compound  symmetry  case  method  remark  result
layered hexagonal MgMoN$_{2}$  -  +0.8% uniaxial strain parallel to [11$\bar{2}$0]  BLYP  -  calculated smallest direct gap 1.566 eV
MgLi$_{2}$SnSSe$_{3}$  #8  -  BEEF-vdW  -  mean electron effective mass 0.28 electron masses
Na$_{4}$Li$_{2}$PSb  #38  -  LDA  doubtful: it includes the strain energy of another functional's geometry  formation energy -0.43 eV per atom
Fe$_{2}$Ga$_{2}$Ge  #12  -  HSE06  not the ground state  net magnetic moment 1.03 μB per atom
Ba$_{2}$ScBiO$_{6}$  #148  biaxially strained by +1% in the (0001) plane  M05-2X  -  calculated band gap 6.80 eV
InAl$_{2}$NAs$_{2}$  #44  biaxially strained by -2.25% in the (100) plane  BLYP  -  volume 20.8 Å³ per atom
CuPt-ordered GaAs$_{0.5}$Sb$_{0.5}$  #160  biaxially strained by -1.5% in the (0001) plane  LDA  -  volume 24.5 Å³ per atom
Rb4HgP2  R-3m  -  PBEsol+D3(BJ)  -  formation energy -0.42 eV per atom
Mg$_{2}$Hg$_{2}$Se$_{3}$S  #6  -  PET-OMAD-S (machine-learned potential)  -  shear modulus (Hill average) 13.31 GPa; Young's modulus (Hill average) 36.61 GPa; highest zone-centre vibration of the computed cell 328.5 cm⁻¹; energy of mixing from MgHgSe2 and MgHgS2 in the Pmn21 structure 15.31 meV/atom; Poisson's ratio (Hill average) 0.375; longitudinal speed of sound in a polycrystal 3.442 km/s
Ca$_{2}$CdO$_{3}$  #71  -  r²SCAN  -  formation energy -2.58 eV per atom
Rb$_{2}$SrCd$_{2}$S$_{4}$  #12  -  HSE06  -  calculated band gap 2.77 eV
SrPbSO$_{6}$  #149  -  r²SCAN  -  lowest optical phonon at the zone centre (negative if imaginary) 64.47 cm⁻¹; mean electronic relative permittivity 3.893; long-wavelength refractive index (mean over directions) 1.973; birefringence (extraordinary less ordinary index) -0.364
MgO  P3m1  +2.4% shear strain between [1-100] and [11-20]  PBEsol  -  energy relative to the unstrained cell 0.929 meV/atom; shear stress 1.039 GPa
Ti$_{3}$InC$_{2}$  #194  -  HSE06  -  volume 13.2 Å³ per atom
TaNbMoRh  #216  -  r²SCAN  -  density of states within about 0.2 eV of the Fermi level 0.938 states/eV per atom; mean Fermi velocity 3.677 10⁵ m/s; Drude plasma energy (mean over directions) 5.284 eV; resistivity times mean free path, ρλ (mean over directions) 8.152 10⁻¹⁶ Ω m²
In$_{2}$GaP$_{2}$As  #156  -  PET-OMAD-S (machine-learned potential)  -  mean lattice thermal conductivity at 300 K 17.50 W/(m K); lattice thermal conductivity across the c axis at 300 K 18.39 W/(m K); lattice thermal conductivity along the c axis at 300 K 15.73 W/(m K); mean lattice thermal conductivity at 300 K with a single isotope of each element 17.61 W/(m K)